Simulation summary

crystal, method, remark, result
a-Ge20As30Se50 (at.%), r2SCAN with HSE06's shift, "a learned potential made the glass; this method failed a lab check: Tauc gap, between like materials", calculated Tauc band gap 1.38 eV
a-(HfO2)0.742(Al2O3)0.151(Ta2O5)0.107, r2SCAN with HSE06's shift, a learned potential made the glass, calculated Tauc band gap 5.02 eV; index of refraction at 633 nm 2.029
a-Ge18Sb20Se62, r2SCAN with HSE06's shift, "a learned potential made the glass; this method failed a lab check: Tauc gap, between like materials", calculated Tauc band gap 1.59 eV
a-As5P10Te50S35, r2SCAN with HSE06's shift, "a learned potential made the glass; this method failed a lab check: Tauc gap, between like materials", calculated Tauc band gap 0.812 eV
a-(PbO)0.581(Bi2O3)0.163(TeO2)0.256, r2SCAN with HSE06's shift, a learned potential made the glass, calculated Tauc band gap 3.08 eV; index of refraction at 633 nm 2.219
a-(Ta2O5)0.379(TeO2)0.621, r2SCAN with HSE06's shift, a learned potential made the glass, calculated Tauc band gap 4.07 eV; index of refraction at 633 nm 2.099
a-(SiO2)0.802(K2O)0.102(Na2O)0.096, r2SCAN with HSE06's shift, a learned potential made the glass, calculated Tauc band gap 5.87 eV; index of refraction at 633 nm 1.481
amorphous Hf53Ti47 oxide, r2SCAN with HSE06's shift, a learned potential made the glass, calculated Tauc band gap 4.27 eV; index of refraction at 633 nm 2.238
a-(ZnO)0.35(SiO2)0.3(WO3)0.2(SnO2)0.15, r2SCAN with HSE06's shift, a learned potential made the glass, calculated Tauc band gap 4.28 eV; index of refraction at 633 nm 1.798
a-(SiO2)0.809(B2O3)0.124(MgO)0.067, r2SCAN with HSE06's shift, a learned potential made the glass, calculated Tauc band gap 7.87 eV; index of refraction at 633 nm 1.472
a-(B2O3)0.288(SiO2)0.485(Al2O3)0.227, r2SCAN with HSE06's shift, a learned potential made the glass, calculated Tauc band gap 7.05 eV; index of refraction at 633 nm 1.510
a-(HfO2)0.571(Nb2O5)0.238(La2O3)0.122(SiO2)0.068, r2SCAN with HSE06's shift, a learned potential made the glass, calculated Tauc band gap 4.55 eV; index of refraction at 633 nm 2.076
amorphous Zn54Ge30W10Ga6 oxide, r2SCAN with HSE06's shift, a learned potential made the glass, calculated Tauc band gap 3.63 eV; index of refraction at 633 nm 1.890
a-Si0.75Sr0.15Al0.1O0.737N0.708, r2SCAN with HSE06's shift, a learned potential made the glass, calculated Tauc band gap 5.11 eV; index of refraction at 633 nm 1.774
amorphous Sb40Se46S14, r2SCAN with HSE06's shift, "a learned potential made the glass; this method failed a lab check: Tauc gap, between like materials", calculated Tauc band gap 1.55 eV
amorphous Ge30As15Se55, r2SCAN with HSE06's shift, "a learned potential made the glass; this method failed a lab check: Tauc gap, between like materials", calculated Tauc band gap 1.33 eV